diamond cubic elemental silicon, Pd on a lattice site, charge +1, spin 1/2, about C3v symmetry, nucleus: Si with 4 Si at 2.34 to 2.37 Å, 6.1 Å from the atom with the most spin, mean of 3 alike by r2SCAN on HSE06 geometries => atomic spin population (Voronoi partitioning) 0.032 electrons